| formula | symmetry | functional | calculated band gap E_g [eV] |
|---|---|---|---|
| GaIn3Mg4 | P4/mmm | DFT-PBEsol | 0.00 |